- Mg$_4$Ni$_4$GeSb$_3$ in No. 215: r2SCAN+rVV10 width of the clear window above the lowest plasmon 0.00 eV, width of the hyperbolic range of photon energy 0.00 eV, chroma C* 24, lightness L* 65, redness a* 21, yellowness b* 13
- zirconium germanate in No. 141: DD-r2SCANH with spin-orbit coupling excess of the least direct gap over the band gap by DD-r2SCANH 0.00 eV